Calculated properties

Ba3PtAu2P3 (R32) by PET-OMat-S (machine-learned potential) → V/N 26 Å^3/atom
Fe3AlSi2 (P4/mmm) by mBEEF → V/N 10 Å^3/atom
monoclinic Sc$_3$IrPt$_2$ (#12) by HISS → V/N 17 Å^3/atom
rhombohedral GaP$_3$ (#166) by PBEsol → V/N 17 Å^3/atom
tetragonal Sc$_2$InAlC (#123) by r2SCAN → V/N 17 Å^3/atom
orthorhombic Hf$_2$ZrN (#65) by r2SCAN+SOC → V/N 18 Å^3/atom
orthorhombic HfVW$_2$ (#65) by PBEsol → V/N 16 Å^3/atom
tetragonal Cu$_8$Ag (#139) by EAM (force field) → V/N 13 Å^3/atom
monoclinic ZrSnSe$_2$Te$_2$ (#12) by rVV10 → V/N 29 Å^3/atom
trigonal KRhS$_2$ (#164) by MACE-MPA-0 (machine-learned potential) → V/N 21 Å^3/atom
monoclinic Ti$_3$TeS$_5$ (#8) by r2SCAN+D3(BJ) → V/N 21 Å^3/atom
CaLaPd (I4mm) by r2SCAN → V/N 30 Å^3/atom
SrLaAsS (R3m) by MACE-MPA-0 (machine-learned potential) → V/N 29 Å^3/atom
tetragonal AgCd$_2$AlTe$_4$ (#121), at a pressure of 1.5 GPa by PET-MAD-S 1.6+D3(BJ) (machine-learned potential) → V/N 31 Å^3/atom
rhombohedral ZnCd$_4$S$_2$Se$_3$ (#160) by r2SCAN → V/N 26 Å^3/atom
orthorhombic VRuCoPt (#47) by SevenNet-l3i5 (machine-learned potential) → V/N 13 Å^3/atom